Computed values

Li6SbAs (space group P-6m2), superlattice with 1/1 periodicity | DFT (PBEsol) | electron effective mass 0.28 m_0